DFT results

According to DFT-r2SCAN, As substituting for Sn in AuCu5Sn6 (R-3) (1 in 12) has a substitution energy of 0.25 eV.

According to DFT-HSE06, Hf_Ti in Ti3Si (Pm-3n, no. 223) (1 in 24) (remark: doubtful: the cells may differ in a second way, such as a distortion that only some of them made, so their differences needn't come from the stated change) has a substitution energy of 0.28 eV.

At the DFT-r2SCAN level, W substituting for Mo in MoVSe2Te2 (P3m1) (1 in 4) (remark: doubtful: it includes the strain energy of another functional's geometry) shows a substitution energy of 0.53 eV.

According to DFT-PBEsol, Zr_Nb in NbPt (P4/mmm, no. 123) (1 in 16) has a substitution energy of -0.44 eV.

According to r2SCAN+SOC, P_S in Y8CTe3S3 (R-3m, no. 166) (1 in 6) (remark: doubtful: it includes the strain energy of another functional's geometry) has a substitution energy of 0.67 eV.

According to DFT-HSE06, Co_Pt (next to 5 Al and 7 Pt) in Pt5Al3 (Pbam, no. 55) (1 in 20) (remark: doubtful: it includes the strain energy of another functional's geometry) has a substitution energy of 1.61 eV.

At the DFT-r2SCAN level, a vanadium-on-Ti substitution in HfTiSe4 (P2/m, no. 10) (1 in 4) (remark: doubtful: it includes the strain energy of another functional's geometry) shows a substitution energy of 1.67 eV.

According to DFT-HSE06, Ga substituting for Mo in 2H-MoS2 (P63/mmc) (1 in 8) (remark: doubtful: it includes the strain energy of another functional's geometry) has a substitution energy of 5.46 eV.

According to DFT-r2SCAN, a lutetium substitutional on antimony in Sb2Se2Te (R-3m) (sublattice concentration 1/14) (remark: doubtful: it includes the strain energy of another functional's geometry) has a substitution energy of -4.06 eV.

According to DFT-PBEsol, Pb_Sn in YZnSn (P6_3/mmc, no. 194) (1 in 12) has a substitution energy of 0.58 eV.

At the SevenNet-l3i5 (machine-learned potential) level, Sb_W in TaWS2Se2 (P3m1, no. 156) (1 in 4) (remark: doubtful: it includes the strain energy of another functional's geometry) shows a substitution energy of 3.51 eV.

At the r2SCAN+D3(BJ)-ATM level, As_Te in Hf3S3Se2Te (P3m1, no. 156) (1 in 4) (remark: doubtful) shows a substitution energy of 1.00 eV.

According to r2SCAN+D3(BJ), Nb substituting for Ta in TaB (Cmcm) (1 in 14) has a substitution energy of 0.05 eV.

According to SG4, Ga_B (9-fold site) in V2MoB4 (Immm, no. 71) (1 in 20) (remark: doubtful: it includes the strain energy of another functional's geometry) has a substitution energy of 3.27 eV.

According to DFT-r2SCAN, Ga_Ge (site 4 of 4) in Gd2Ge2O7 (P1, no. 1) (1 in 8) has a substitution energy of 1.67 eV.

According to rVV10, Al_Sn (next to 3 S and 3 Se) in Hf2Sn2S5Se3 (P3m1, no. 156) (1 in 6) has a substitution energy of -0.80 eV.

At the BEEF-vdW level, Na_Ta in CuAl2-type Ta2Ni (1 in 16) (remark: doubtful: it includes the strain energy of another functional's geometry) shows a substitution energy of 3.30 eV.

According to DFT-PBEsol, Al_Si (next to 2 Ge and 2 Si) in Ge3Si5 (P-4m2, no. 115) (1 in 20) has a substitution energy of 0.63 eV.

At the DFT-PBEsol level, Au_Cu in Cu3Zn (Pm-3m, no. 221) (1 in 24) shows a substitution energy of -0.12 eV.

According to MACE-MPA-0 (machine-learned potential), Pd substituting for Ag in ScAgZn2 (F-43m) (1 in 8) has a substitution energy of -1.07 eV.

At the DFT-PBEsol level, Ir_Os in Li4OsH6 (R-3c, no. 167) (1 in 4) shows a substitution energy of 0.23 eV.

At the PET-OMat-S (machine-learned potential) level, Bi_Pd in Pd3In (Pm-3m, no. 221) (1 in 24) shows a substitution energy of 0.07 eV.

At the SevenNet-l3i5 (machine-learned potential) level, Se_Te in La3Te4 (I-43d, no. 220) (1 in 16) shows a substitution energy of -0.49 eV.

At the r2SCAN+D3(BJ) level, Ca_Ta (site 1 of 2) in 4Hb-TaS2 (P6_3/mmc, no. 194) (1 in 12) shows a substitution energy of 0.11 eV.

According to optB86b-vdW, Au_Pt in Zr4PtGa3 (Pmm2, no. 25) (1 in 4) (remark: doubtful: it includes the strain energy of another functional's geometry) has a substitution energy of 1.08 eV.

According to DFT-HSE06, Ta_Ti in Ti2C (I4_1/amd, no. 141) (1 in 16) has a substitution energy of 0.14 eV.

According to DFT-HSE06, Bi substituting for Si in wadsleyite (Mg2SiO4) (Imma) (1 in 4) has a substitution energy of 7.74 eV.

At the SevenNet-0 (machine-learned potential) level, Pd_Sn in rutile SnO2 (1 in 8) shows a substitution energy of 4.62 eV.

At the SCAN+rVV10 level, Ca_Mg in Mg2C3 (C2/m, no. 12) (1 in 24) (remark: doubtful: it includes the strain energy of another functional's geometry) shows a substitution energy of -0.59 eV.

At the MS1 level, Mn substituting for Li (site 1 of 2) in Li2PbF6 (R3) (1 in 8) (remark: doubtful: it includes the strain energy of another functional's geometry) shows a substitution energy of 1.05 eV.

At the DFT-PBEsol level, As_P (next to 6 Rh and 3 Ti) in TiRhP (P31m, no. 157) (1 in 9) shows a substitution energy of 1.01 eV.

According to r2SCAN+rVV10, Cs_Ba (site 1 of 2) in BaTiO3 (C222_1, no. 20) (1 in 6) has a substitution energy of 5.56 eV.